Calculated properties

[HSE06@PBE] wurtzite boron phosphide, (10-10) surface, d_slab = 13.8 Å: E_vac − E_VBM = 5.34 eV
[hybrid DFT (HSE06)] CsThS2F [#11], (100) surface, d_slab = 7.9 Å: E_vac − E_VBM = 5.84 eV